Relaxed structures from a DFT study of In at the coincidence interface of Ir(111) with Ti-terminated TiN(111)

They can include metastable forms and reference structures, such as a clean host or a free molecule. Learned potentials proposed many of the starting structures, and made any amorphous part.

A periodic cell (InIr107), relaxed in r2SCAN:
108
Lattice="11.5349 0 0 0 11.5349 0 0 0 11.5349" pbc="T T T"
Ir 3.856 0 0.001
In 7.689 0 0
Ir 11.523 -0.001 -0.001
Ir 1.922 1.923 0
Ir 5.733 1.956 0
Ir 9.646 1.956 0
Ir 7.689 3.832 0.001
Ir 0.013 3.859 0
Ir 3.831 3.859 -0.001
Ir 1.922 5.767 0
Ir 5.768 5.768 0
Ir 9.611 5.767 0.001
Ir 0.013 7.676 0.001
Ir 3.831 7.676 0
Ir 7.69 7.702 -0.001
Ir 1.922 9.612 0
Ir 5.732 9.578 0
Ir 9.646 9.578 0
Ir 1.922 0 1.922
Ir 0.003 1.924 1.925
Ir 3.842 1.924 1.924
Ir 1.922 3.845 1.927
Ir 5.764 3.848 1.925
Ir 9.613 3.847 1.924
Ir 0 5.767 1.927
Ir 3.844 5.767 1.927
Ir 7.69 5.768 1.923
Ir 1.922 7.689 1.927
Ir 5.765 7.687 1.925
Ir 9.614 7.686 1.925
Ir 0.002 9.611 1.924
Ir 3.841 9.61 1.925
Ir 5.733 0 1.957
Ir 9.647 -0.001 1.957
Ir 7.689 1.956 1.956
Ir 7.689 9.578 1.956
Ir 7.689 0 3.833
Ir 1.922 1.927 3.845
Ir 5.765 1.925 3.849
Ir 9.614 1.924 3.848
Ir -0.001 3.844 3.845
Ir 3.844 3.846 3.846
Ir 1.921 5.767 3.847
Ir 5.762 5.767 3.845
Ir 9.616 5.767 3.846
Ir 0 7.69 3.845
Ir 3.845 7.689 3.845
Ir 1.922 9.608 3.845
Ir 5.765 9.611 3.848
Ir 9.613 9.611 3.848
Ir 0.014 0 3.859
Ir 3.831 0 3.859
Ir 7.689 3.859 3.859
Ir 7.69 7.676 3.859
Ir 1.922 0 5.768
Ir 5.768 -0.001 5.768
Ir 9.611 0 5.768
Ir 0 1.926 5.768
Ir 3.844 1.926 5.768
Ir 7.69 1.922 5.768
Ir 1.922 3.845 5.768
Ir 5.763 3.845 5.768
Ir 9.617 3.845 5.767
Ir 0.001 5.767 5.767
Ir 3.843 5.768 5.768
Ir 7.689 5.767 5.768
Ir 1.922 7.689 5.768
Ir 5.762 7.689 5.768
Ir 9.616 7.689 5.768
Ir 0 9.608 5.768
Ir 3.844 9.608 5.767
Ir 7.689 9.612 5.767
Ir 0.013 0 7.676
Ir 3.83 0 7.676
Ir 7.69 0 7.702
Ir 1.922 1.927 7.69
Ir 5.766 1.924 7.687
Ir 9.614 1.924 7.687
Ir -0.001 3.845 7.69
Ir 3.844 3.844 7.69
Ir 7.689 3.859 7.676
Ir 1.922 5.768 7.688
Ir 5.763 5.768 7.689
Ir 9.617 5.767 7.69
Ir 0 7.689 7.689
Ir 3.845 7.69 7.69
Ir 7.689 7.676 7.676
Ir 1.922 9.608 7.69
Ir 5.765 9.611 7.687
Ir 9.614 9.61 7.686
Ir 1.922 -0.001 9.613
Ir 5.732 0 9.578
Ir 9.646 -0.001 9.578
Ir 0.003 1.924 9.611
Ir 3.842 1.924 9.611
Ir 7.689 1.956 9.579
Ir 1.922 3.845 9.608
Ir 5.765 3.849 9.611
Ir 9.614 3.848 9.611
Ir 0 5.767 9.608
Ir 3.844 5.767 9.608
Ir 7.689 5.767 9.613
Ir 1.922 7.69 9.608
Ir 5.766 7.688 9.611
Ir 9.614 7.687 9.611
Ir 0.002 9.61 9.611
Ir 3.841 9.611 9.61
Ir 7.69 9.579 9.579

A periodic cell (InIr108), relaxed in r2SCAN:
109
Lattice="11.5349 0 0 0 11.5349 0 0 0 11.5349" pbc="T T T"
Ir 3.877 0.054 0.036
Ir 7.674 0.053 0.035
Ir 5.774 1.944 0.024
Ir 2.003 2.011 0.025
Ir 9.545 2.013 0.026
Ir 0.006 3.851 0.039
Ir 3.875 3.889 0.026
Ir 7.671 3.891 0.025
Ir 1.964 5.747 0.042
Ir 9.584 5.748 0.041
Ir 5.774 5.791 0.028
Ir 3.884 7.689 0.042
Ir 7.665 7.691 0.04
Ir 5.773 9.637 0.043
In 0.004 0.285 0.139
Ir 0.005 7.385 0.116
Ir 2.208 9.649 0.117
Ir 9.347 9.649 0.113
Ir 7.685 1.958 1.949
Ir 5.774 3.873 1.945
Ir 1.937 7.71 1.948
Ir 9.612 7.71 1.949
Ir 1.987 0.027 1.996
Ir 5.774 0.039 1.955
Ir 9.559 0.029 1.997
Ir 0.007 2.017 2.049
Ir 3.863 1.959 1.95
Ir 1.94 3.865 1.96
Ir 9.607 3.866 1.958
Ir 0.006 5.753 2.035
Ir 3.858 5.788 1.955
Ir 7.689 5.786 1.954
Ir 5.776 7.707 1.962
Ir 0.006 9.615 1.97
Ir 3.891 9.636 2.027
Ir 7.66 9.634 2.026
Ir 0.007 0.018 3.856
Ir 3.883 0.042 3.886
Ir 7.665 0.043 3.887
Ir 1.95 1.959 3.873
Ir 5.773 1.966 3.876
Ir 9.599 1.96 3.872
Ir 0.006 3.886 3.886
Ir 3.862 3.871 3.873
Ir 7.686 3.873 3.874
Ir 1.946 5.785 3.873
Ir 5.774 5.784 3.873
Ir 9.602 5.785 3.872
Ir 0.006 7.705 3.884
Ir 3.865 7.703 3.874
Ir 7.683 7.703 3.874
Ir 1.919 9.633 3.877
Ir 5.773 9.635 3.874
Ir 9.63 9.632 3.877
Ir 0.006 1.995 5.698
Ir 0.007 5.761 5.73
Ir 3.888 9.641 5.719
Ir 7.654 9.641 5.714
Ir 1.928 0.031 5.801
Ir 5.772 0.039 5.789
Ir 9.62 0.03 5.803
Ir 3.862 1.965 5.797
Ir 7.685 1.963 5.796
Ir 1.943 3.88 5.787
Ir 5.774 3.875 5.808
Ir 9.602 3.881 5.787
Ir 3.862 5.785 5.798
Ir 7.686 5.785 5.798
Ir 1.94 7.707 5.794
Ir 5.773 7.703 5.788
Ir 9.608 7.712 5.798
Ir 0.007 9.634 5.757
Ir 0.009 0.39 7.635
Ir 2.228 9.613 7.641
Ir 9.302 9.617 7.637
Ir 3.893 0.049 7.697
Ir 7.651 0.052 7.696
Ir 1.975 1.999 7.703
Ir 5.773 1.954 7.72
Ir 9.573 1.999 7.702
Ir 0.006 3.889 7.683
Ir 3.853 3.877 7.722
Ir 7.696 3.879 7.723
Ir 1.953 5.768 7.716
Ir 5.773 5.794 7.722
Ir 9.598 5.772 7.715
Ir 0.013 7.461 7.654
Ir 3.889 7.683 7.713
Ir 7.655 7.68 7.712
Ir 5.774 9.637 7.704
Ir 11.525 9.737 8.486
Ir 1.936 0.005 9.585
Ir 5.773 0.038 9.64
Ir 9.61 0.005 9.586
Ir 0.006 2.025 9.613
Ir 3.864 1.958 9.636
Ir 7.683 1.959 9.636
Ir 1.943 3.874 9.642
Ir 5.774 3.873 9.633
Ir 9.605 3.874 9.64
Ir 0.006 5.747 9.636
Ir 3.865 5.785 9.64
Ir 7.683 5.787 9.641
Ir 1.919 7.723 9.647
Ir 5.773 7.706 9.646
Ir 9.63 7.727 9.644
Ir 3.895 9.633 9.646
Ir 7.65 9.633 9.65
Ir 0.015 9.551 10.69

A periodic cell (InIr95N39Ti52), relaxed in r2SCAN with the first 42 atoms held:
187
Lattice="10.8748 0 0 -5.4374 9.4178 0 5.4374 -3.1393 22.7769" pbc="T T T"
N 8.325 -2.415 18.509
N 11.258 -1.698 18.538
N 14.237 -1.001 18.509
N 6.295 -0.256 18.518
N 9.211 0.513 18.538
N 12.149 1.181 18.538
N 10.056 3.412 18.509
N 2.066 4.091 18.518
N 7.945 5.579 18.518
N -0.002 6.277 18.484
N 4.222 1.892 18.575
N 7.121 2.71 18.575
N 4.963 4.812 18.575
Ti 12.946 -2.128 19.702
Ti 5.066 -1.48 19.694
Ti 7.995 -0.733 19.702
Ti 10.873 -0.001 19.678
Ti 2.955 0.66 19.691
Ti 5.984 1.402 19.691
Ti 8.822 2.229 19.691
Ti 11.678 2.857 19.702
Ti 3.658 3.531 19.691
Ti 6.664 4.481 19.691
Ti 9.62 5.127 19.694
Ti 1.621 5.767 19.694
Ti 4.53 6.526 19.691
Ir 9.544 -0.803 21.832
Ir 12.232 -0.751 21.832
Ir 10.843 1.551 21.832
Ir -0.002 6.277 21.841
Ir 4.015 -0.765 21.875
Ir 6.721 -0.771 21.879
Ir 8.104 1.493 21.891
Ir 2.676 1.65 21.891
Ir 9.526 3.86 21.875
Ir 1.407 3.979 21.879
Ir 8.178 6.206 21.879
Ir 2.766 6.319 21.875
Ir 5.526 6.272 21.891
Ir 5.365 1.597 22.014
Ir 6.806 3.848 22.014
Ir 4.136 3.97 22.014
Ir -0.024 1.554 1.371
Ir 2.698 1.562 1.366
Ir 5.464 1.562 1.365
Ir 8.163 1.551 1.359
Ir -1.404 3.918 1.401
Ir 1.318 3.893 1.395
Ir 4.066 3.901 1.367
Ir 6.783 3.939 1.363
Ir 2.739 6.234 1.399
Ir -2.723 6.319 1.397
Ir -0.001 6.273 1.439
Ir 5.445 6.286 1.361
Ir 1.399 8.607 1.393
Ir 4.098 8.613 1.376
Ir -4.078 8.652 1.373
Ir -1.34 8.662 1.402
Ir 1.364 0.789 3.572
Ir 4.08 0.791 3.595
Ir 6.79 0.781 3.575
Ir 9.509 0.767 3.579
Ir -0.02 3.122 3.594
Ir 2.715 3.127 3.593
Ir 5.437 3.127 3.589
Ir 8.14 3.125 3.592
Ir -1.371 5.488 3.605
Ir 1.363 5.473 3.603
Ir 4.092 5.458 3.576
Ir 6.796 5.487 3.591
Ir 0.008 7.846 3.604
Ir 2.735 7.825 3.59
Ir 5.444 7.837 3.583
Ir -2.719 7.858 3.595
Ir 2.72 -0.006 5.802
Ir 5.456 -0.001 5.8
Ir 8.156 -0.002 5.771
Ir 10.886 -0.004 5.774
Ir 1.357 2.324 5.802
Ir 4.082 2.335 5.82
Ir 6.798 2.347 5.806
Ir 9.511 2.333 5.81
Ir -0.007 4.686 5.794
Ir 2.723 4.677 5.801
Ir 5.428 4.696 5.81
Ir 8.14 4.708 5.805
Ir 4.08 7.032 5.778
Ir -1.363 7.063 5.795
Ir 1.38 7.051 5.798
Ir 6.776 7.067 5.815
Ir 4.117 -0.774 8.01
Ir 6.785 -0.799 7.984
Ir 12.3 -0.777 8.038
Ir 2.727 1.553 8.042
Ir 5.463 1.562 8.029
Ir 8.127 1.611 8.034
Ir 10.883 1.6 8.03
Ir 1.346 3.876 8.007
Ir 4.08 3.889 8.03
Ir 6.781 3.916 8.031
Ir 9.479 3.921 8.005
Ir 2.7 6.175 8.005
Ir 5.458 6.203 8.036
Ir 0.008 6.261 7.964
Ir 8.138 6.3 7.998
In 9.535 -0.815 8.139
Ir 1.304 5.423 10.187
Ir -1.366 5.534 10.156
Ir 0.067 7.786 10.177
Ir 4.157 0.746 10.309
Ir 6.866 0.72 10.301
Ir 1.319 0.773 10.343
Ir -0.089 3.127 10.3
Ir 2.678 3.077 10.311
Ir 5.442 3.119 10.345
Ir 8.137 3.171 10.31
Ir 4.049 5.433 10.305
Ir 6.811 5.529 10.305
Ir -2.661 7.895 10.297
Ir 2.723 7.709 10.412
Ir 9.504 0.762 10.456
Ir 5.526 7.819 10.475
Ti 4.888 -1.395 12.496
Ti 7.932 -0.65 12.531
Ti 10.867 -0.006 12.534
Ti 2.875 0.74 12.479
Ti 5.808 1.48 12.486
Ti 8.812 2.136 12.511
Ti 0.903 2.899 12.5
Ti 3.811 3.652 12.492
Ti 6.684 4.291 12.493
Ti 9.64 4.953 12.5
Ti 1.76 5.892 12.517
Ti 4.606 6.561 12.517
Ti 7.473 7.196 12.508
N 0.463 4.608 13.62
N -1.689 6.715 13.612
N 1.208 7.533 13.625
N 9.596 -1.179 13.678
N 12.537 -0.51 13.659
N 4.575 0.263 13.67
N 7.509 1.012 13.688
N 10.492 1.707 13.665
N 2.544 2.418 13.68
N 5.433 3.141 13.701
N 8.362 3.848 13.671
N 3.356 5.326 13.678
N 6.246 6.006 13.68
Ti 2.099 4.114 14.848
Ti 7.937 5.545 14.847
Ti -0.01 6.286 14.817
Ti 11.277 -1.695 14.885
Ti 3.33 -0.974 14.854
Ti 6.257 -0.223 14.855
Ti 9.202 0.507 14.889
Ti 12.143 1.203 14.877
Ti 4.185 1.93 14.86
Ti 7.107 2.675 14.865
Ti 10.053 3.385 14.862
Ti 5.003 4.829 14.867
Ti 2.918 7.024 14.873
N 12.957 -2.184 16.092
N 5.012 -1.45 16.079
N 7.935 -0.708 16.097
N 10.874 0.003 16.102
N 2.934 0.713 16.102
N 5.855 1.457 16.115
N 8.788 2.192 16.105
N 11.724 2.899 16.092
N 3.762 3.618 16.115
N 6.682 4.35 16.116
N 9.62 5.074 16.079
N 1.664 5.801 16.081
N 4.582 6.52 16.107
Ti 6.683 -1.925 17.329
Ti 9.604 -1.198 17.321
Ti 12.544 -0.499 17.32
Ti 4.607 0.232 17.342
Ti 7.541 0.978 17.336
Ti 10.47 1.698 17.321
Ti 2.509 2.398 17.333
Ti 8.366 3.877 17.343
Ti 0.425 4.59 17.328
Ti 3.332 5.307 17.345
Ti 6.256 6.042 17.334
Ti 9.196 6.751 17.328
Ti 5.436 3.138 17.377

A periodic cell (InIr95N39Ti52), relaxed in r2SCAN with the first 42 atoms held:
187
Lattice="10.8748 0 0 -5.4374 9.4178 0 5.4374 -3.1393 22.7769" pbc="T T T"
N 8.325 -2.415 18.509
N 11.258 -1.698 18.538
N 14.237 -1.001 18.509
N 6.295 -0.256 18.518
N 9.211 0.513 18.538
N 12.149 1.181 18.538
N 10.056 3.412 18.509
N 2.066 4.091 18.518
N 7.945 5.579 18.518
N -0.002 6.277 18.484
N 4.222 1.892 18.575
N 7.121 2.71 18.575
N 4.963 4.812 18.575
Ti 12.946 -2.128 19.702
Ti 5.066 -1.48 19.694
Ti 7.995 -0.733 19.702
Ti 10.873 -0.001 19.678
Ti 2.955 0.66 19.691
Ti 5.984 1.402 19.691
Ti 8.822 2.229 19.691
Ti 11.678 2.857 19.702
Ti 3.658 3.531 19.691
Ti 6.664 4.481 19.691
Ti 9.62 5.127 19.694
Ti 1.621 5.767 19.694
Ti 4.53 6.526 19.691
Ir 9.544 -0.803 21.832
Ir 12.232 -0.751 21.832
Ir 10.843 1.551 21.832
Ir -0.002 6.277 21.841
Ir 4.015 -0.765 21.875
Ir 6.721 -0.771 21.879
Ir 8.104 1.493 21.891
Ir 2.676 1.65 21.891
Ir 9.526 3.86 21.875
Ir 1.407 3.979 21.879
Ir 8.178 6.206 21.879
Ir 2.766 6.319 21.875
Ir 5.526 6.272 21.891
Ir 5.365 1.597 22.014
Ir 6.806 3.848 22.014
Ir 4.136 3.97 22.014
Ir -0.026 1.558 1.373
Ir 2.7 1.57 1.365
Ir 5.459 1.57 1.36
Ir 8.161 1.555 1.362
Ir -1.4 3.921 1.405
Ir 1.318 3.898 1.393
Ir 4.064 3.903 1.359
Ir 6.776 3.942 1.365
Ir 2.738 6.243 1.402
Ir -2.725 6.331 1.398
Ir 0 6.28 1.439
Ir 5.441 6.293 1.365
Ir 1.398 8.614 1.397
Ir 4.095 8.621 1.377
Ir -4.08 8.658 1.373
Ir -1.34 8.67 1.399
Ir 1.351 0.796 3.581
Ir 4.078 0.805 3.588
Ir 6.797 0.786 3.592
Ir 9.507 0.779 3.586
Ir -0.035 3.14 3.58
Ir 2.715 3.139 3.587
Ir 5.445 3.148 3.57
Ir 8.137 3.137 3.593
Ir -1.374 5.5 3.607
Ir 1.362 5.484 3.605
Ir 4.086 5.485 3.592
Ir 6.793 5.5 3.593
Ir 2.733 7.837 3.594
Ir -2.719 7.86 3.583
Ir 0.007 7.861 3.605
Ir 5.441 7.851 3.586
Ir 2.717 -0.003 5.777
Ir 5.447 0.018 5.812
Ir 8.17 0.009 5.806
Ir 10.879 0.01 5.815
Ir 1.338 2.355 5.769
Ir 4.092 2.358 5.786
Ir 6.796 2.368 5.809
Ir 9.509 2.363 5.802
Ir -0.015 4.701 5.79
Ir 2.715 4.682 5.811
Ir 5.431 4.708 5.809
Ir 8.135 4.725 5.812
Ir -1.371 7.082 5.79
Ir 1.369 7.065 5.795
Ir 4.078 7.063 5.81
Ir 6.786 7.08 5.802
Ir 4.144 -0.806 7.994
Ir 6.835 -0.778 8.003
Ir 9.527 -0.799 8.042
Ir 12.204 -0.809 8.031
Ir 5.505 1.578 8.032
Ir 8.147 1.586 8.042
Ir 10.795 1.575 8.039
Ir 1.306 3.935 7.99
Ir 4.101 3.944 8.016
Ir 6.772 3.937 8.03
Ir 9.476 3.943 8.011
Ir 2.718 6.23 8.007
Ir -0.002 6.279 7.965
Ir 5.426 6.267 8.042
Ir 8.133 6.325 8.002
In 2.721 1.555 8.137
Ir 1.299 5.463 10.175
Ir -1.375 5.579 10.172
Ir 0.068 7.83 10.175
Ir 6.865 0.777 10.32
Ir 5.426 3.143 10.344
Ir -0.079 3.152 10.295
Ir 8.131 3.219 10.306
Ir 4.021 5.447 10.312
Ir 6.779 5.566 10.313
Ir 2.751 7.779 10.282
Ir -2.675 7.952 10.289
Ir 4.204 0.76 10.424
Ir 9.512 0.757 10.354
Ir 2.66 3.13 10.426
Ir 5.457 7.875 10.362
Ir 1.292 0.807 10.452
Ti 4.889 -1.404 12.502
Ti 7.916 -0.67 12.5
Ti 10.875 -0.007 12.523
Ti 2.87 0.738 12.513
Ti 5.809 1.468 12.515
Ti 8.793 2.12 12.485
Ti 0.893 2.872 12.525
Ti 3.822 3.644 12.52
Ti 6.69 4.285 12.492
Ti 9.648 4.929 12.491
Ti 1.778 5.872 12.499
Ti 4.636 6.549 12.488
Ti 7.491 7.183 12.491
N 0.472 4.599 13.616
N -1.687 6.703 13.612
N 1.213 7.516 13.611
N 9.594 -1.192 13.654
N 12.532 -0.526 13.664
N 4.578 0.249 13.688
N 7.511 0.99 13.685
N 10.478 1.688 13.66
N 2.543 2.413 13.703
N 5.441 3.132 13.714
N 8.364 3.833 13.667
N 3.368 5.321 13.677
N 6.257 6 13.678
Ti 7.944 5.538 14.842
Ti -0.003 6.273 14.808
Ti 11.276 -1.705 14.875
Ti 3.328 -0.983 14.863
Ti 6.264 -0.241 14.855
Ti 9.197 0.495 14.872
Ti 12.137 1.192 14.886
Ti 4.188 1.922 14.88
Ti 7.113 2.663 14.864
Ti 10.048 3.372 14.861
Ti 2.1 4.107 14.859
Ti 5.013 4.825 14.869
Ti 2.923 7.017 14.859
N 12.956 -2.191 16.09
N 5.014 -1.458 16.078
N 7.94 -0.716 16.092
N 10.871 -0.006 16.099
N 2.933 0.706 16.108
N 5.86 1.449 16.118
N 8.79 2.182 16.103
N 11.722 2.894 16.094
N 3.766 3.616 16.121
N 6.688 4.344 16.115
N 9.622 5.069 16.076
N 1.667 5.799 16.079
N 4.583 6.516 16.104
Ti 6.685 -1.929 17.327
Ti 9.605 -1.201 17.319
Ti 12.545 -0.502 17.322
Ti 4.609 0.229 17.347
Ti 7.542 0.975 17.334
Ti 10.469 1.695 17.32
Ti 2.508 2.394 17.336
Ti 8.366 3.874 17.342
Ti 0.425 4.587 17.328
Ti 3.334 5.305 17.343
Ti 6.256 6.041 17.333
Ti 9.198 6.748 17.327
Ti 5.436 3.137 17.382

A periodic cell (InIr95N39Ti52), relaxed in r2SCAN with the first 42 atoms held:
187
Lattice="10.8748 0 0 -5.4374 9.4178 0 5.4374 -3.1393 22.7769" pbc="T T T"
N 8.325 -2.415 18.509
N 11.258 -1.698 18.538
N 14.237 -1.001 18.509
N 6.295 -0.256 18.518
N 9.211 0.513 18.538
N 12.149 1.181 18.538
N 10.056 3.412 18.509
N 2.066 4.091 18.518
N 7.945 5.579 18.518
N -0.002 6.277 18.484
N 4.222 1.892 18.575
N 7.121 2.71 18.575
N 4.963 4.812 18.575
Ti 12.946 -2.128 19.702
Ti 5.066 -1.48 19.694
Ti 7.995 -0.733 19.702
Ti 10.873 -0.001 19.678
Ti 2.955 0.66 19.691
Ti 5.984 1.402 19.691
Ti 8.822 2.229 19.691
Ti 11.678 2.857 19.702
Ti 3.658 3.531 19.691
Ti 6.664 4.481 19.691
Ti 9.62 5.127 19.694
Ti 1.621 5.767 19.694
Ti 4.53 6.526 19.691
Ir 9.544 -0.803 21.832
Ir 12.232 -0.751 21.832
Ir 10.843 1.551 21.832
Ir -0.002 6.277 21.841
Ir 4.015 -0.765 21.875
Ir 6.721 -0.771 21.879
Ir 8.104 1.493 21.891
Ir 2.676 1.65 21.891
Ir 9.526 3.86 21.875
Ir 1.407 3.979 21.879
Ir 8.178 6.206 21.879
Ir 2.766 6.319 21.875
Ir 5.526 6.272 21.891
Ir 5.365 1.597 22.014
Ir 6.806 3.848 22.014
Ir 4.136 3.97 22.014
Ir -0.025 1.557 1.376
Ir 2.7 1.57 1.36
Ir 5.459 1.571 1.365
Ir 8.161 1.557 1.361
Ir -1.412 3.92 1.402
Ir 1.324 3.895 1.399
Ir 4.065 3.903 1.36
Ir 6.779 3.947 1.36
Ir 2.739 6.243 1.401
Ir -2.728 6.327 1.396
Ir -0.003 6.288 1.44
Ir 5.442 6.293 1.366
Ir 1.399 8.613 1.394
Ir 4.096 8.621 1.377
Ir -4.081 8.659 1.376
Ir -1.342 8.671 1.399
Ir 1.35 0.795 3.585
Ir 4.078 0.804 3.588
Ir 6.796 0.786 3.587
Ir 9.507 0.779 3.586
Ir -0.024 3.134 3.597
Ir 2.701 3.145 3.573
Ir 5.433 3.141 3.585
Ir 8.146 3.143 3.579
Ir -1.375 5.499 3.605
Ir 1.358 5.484 3.603
Ir 4.087 5.485 3.593
Ir 6.79 5.499 3.591
Ir 0.006 7.846 3.591
Ir 2.733 7.839 3.595
Ir -2.722 7.872 3.594
Ir 5.442 7.851 3.587
Ir 2.724 0.012 5.81
Ir 5.447 -0.003 5.773
Ir 8.162 0.013 5.81
Ir 10.872 0.005 5.812
Ir 1.354 2.349 5.802
Ir 4.064 2.361 5.779
Ir 6.807 2.368 5.788
Ir 9.504 2.361 5.807
Ir -0.013 4.704 5.8
Ir 2.71 4.692 5.799
Ir 5.423 4.703 5.819
Ir 8.137 4.72 5.801
Ir -1.365 7.08 5.791
Ir 1.362 7.065 5.788
Ir 4.076 7.066 5.811
Ir 6.78 7.078 5.806
Ir 4.08 -0.8 7.992
Ir 6.864 -0.827 7.998
Ir 9.527 -0.795 8.044
Ir 12.248 -0.758 8.044
Ir 2.678 1.576 8.032
Ir 8.205 1.58 8.034
Ir 10.858 1.573 8.047
Ir 1.338 3.894 8.002
Ir 4.048 3.95 8.018
Ir 9.467 3.948 8.008
Ir 6.797 3.991 8.019
Ir 2.719 6.243 8.008
Ir -0.004 6.291 7.963
Ir 5.422 6.267 8.045
Ir 8.127 6.318 8.005
In 5.463 1.579 8.118
Ir 1.293 5.463 10.173
Ir -1.376 5.575 10.172
Ir 0.055 7.844 10.16
Ir 9.529 0.755 10.348
Ir 2.681 3.11 10.3
Ir -0.09 3.154 10.293
Ir 8.124 3.208 10.296
Ir 4.021 5.452 10.314
Ir 6.777 5.558 10.329
Ir 2.751 7.777 10.298
Ir -2.679 7.932 10.299
Ir 5.466 7.874 10.348
Ir 6.892 0.742 10.425
Ir 1.341 0.813 10.375
Ir 4.143 0.779 10.409
Ir 5.436 3.172 10.444
Ti 4.892 -1.405 12.498
Ti 7.923 -0.667 12.514
Ti 10.873 -0.006 12.514
Ti 2.871 0.717 12.512
Ti 5.794 1.48 12.521
Ti 8.791 2.118 12.487
Ti 0.9 2.881 12.496
Ti 3.809 3.643 12.513
Ti 6.694 4.287 12.515
Ti 9.646 4.934 12.493
Ti 1.781 5.873 12.498
Ti 4.637 6.55 12.49
Ti 7.493 7.18 12.499
N 10.484 1.692 13.65
N 0.472 4.598 13.613
N -1.685 6.702 13.614
N 1.215 7.519 13.612
N 9.601 -1.188 13.656
N 12.531 -0.524 13.659
N 4.577 0.244 13.69
N 7.511 0.992 13.697
N 2.545 2.407 13.682
N 5.433 3.141 13.724
N 8.366 3.832 13.671
N 3.37 5.323 13.678
N 6.255 6.002 13.687
Ti 7.947 5.538 14.849
Ti -0.001 6.274 14.809
Ti 11.275 -1.701 14.874
Ti 3.328 -0.987 14.865
Ti 6.264 -0.236 14.856
Ti 9.205 0.497 14.879
Ti 12.135 1.197 14.877
Ti 4.184 1.921 14.879
Ti 7.112 2.662 14.871
Ti 10.05 3.371 14.854
Ti 2.1 4.105 14.852
Ti 5.009 4.826 14.873
Ti 2.926 7.014 14.859
N 12.955 -2.191 16.093
N 5.015 -1.458 16.078
N 7.94 -0.715 16.092
N 10.873 -0.004 16.099
N 2.93 0.706 16.106
N 5.858 1.45 16.121
N 8.791 2.183 16.104
N 11.723 2.895 16.09
N 3.763 3.615 16.118
N 6.687 4.345 16.118
N 9.624 5.067 16.076
N 1.669 5.797 16.077
N 4.583 6.519 16.106
Ti 6.685 -1.929 17.328
Ti 9.605 -1.201 17.32
Ti 12.544 -0.501 17.319
Ti 4.609 0.229 17.345
Ti 7.541 0.975 17.336
Ti 10.47 1.695 17.318
Ti 2.509 2.394 17.335
Ti 8.366 3.875 17.345
Ti 0.425 4.587 17.325
Ti 3.332 5.306 17.344
Ti 6.257 6.042 17.334
Ti 9.198 6.748 17.329
Ti 5.436 3.137 17.383
